DFT results

Within ωB97X-D3(BJ), the gas-phase reaction WF5I + HI → WF4I2 + HF is found to have an interatomic distance R(W-I) of the newly created bond in the first product of 2.62 Å, a Mayer bond order of the new W-I bond in the first product of 1.11, a Hirshfeld charge q(W) in the first product of 0.73 e, a d(H–F) of the new bond in the second product of 0.93 Å and a Mayer bond order of the new H-F bond in the second product of 0.97.